Calculated properties

We ran r²SCAN+U on TaCrO4 [Cmmm] and found that its Cr 3d orbital occupancy per atom is 4.0, its VBM-referenced center of mass of the occupied Cr 3d partial DOS is -2.52 eV, its Ta 5d orbital occupancy per atom is 2.3, its VBM-referenced center of mass of the occupied Ta 5d partial DOS is -5.30 eV, its O 2p orbital occupancy per atom is 4.9 and its VBM-referenced center of mass of the occupied O 2p partial DOS is -3.91 eV. When SnRhCoZr [F-43m] is calculated with r²SCAN, the magnetic moment is 0.50 μ_B/atom. We ran r²SCAN on SrScZrPt2 [I-4m2] and found that its real dielectric function ε1(633 nm) is 5.5 and its imaginary relative permittivity (2nk) at 633 nm is 15. We ran r²SCAN+rVV10 shifted to the HSE06 gap on C17H13AgClN3S [P-1] and found that its static refractive index n(0) is 1.89, its high-frequency dielectric constant is 3.56, its real part of the complex refractive index at 589 nm is 1.95, its birefringence Δn at long wavelengths is 0.397, its birefringence Δn at 589 nm is 0.454 and its Abbe number is 19.